Simulation summary

tetragonal BaMgAg₂In intermetallic [I4̄m2] by PBEsol → electron-phonon resistivity at 300 K 19.0 micro-ohm cm
tetragonal InMg₅ intermetallic [P4/mmm] by PBEsol → electron-phonon resistivity at 300 K 5.1 micro-ohm cm